First-principles data

* Mg2PtSn (P63/mmc): SevenNet-0 (machine-learned potential) lowest Γ-point phonon frequency excluding acoustic modes (imaginary reported as negative) 52.55 cm^-1
* rhombohedral CaAl2S4 (R-3m): HSE06+D3(BJ) lowest Γ-point phonon frequency excluding acoustic modes (imaginary reported as negative) 59.57 cm^-1
* BeZn3S4 (P3m1): r2SCAN meta-GGA lowest Γ-point phonon frequency excluding acoustic modes (imaginary reported as negative) 61.21 cm^-1, direction-averaged lattice contribution to the thermal conductivity at 300 K 18.30 W/(m·K), basal-plane (⊥ c) lattice thermal conductivity at T = 300 K 19.02 W/(m·K), c-axis κ_lat at 300 K 16.88 W/(m·K), isotopically pure lattice thermal conductivity κ_pure at 300 K, averaged over x, y and z 19.58 W/(m·K)
* rhombohedral InCu2Sn4 (R-3m): PET-OMAD-S (machine-learned potential) lowest Γ-point phonon frequency excluding acoustic modes (imaginary reported as negative) 50.77 cm^-1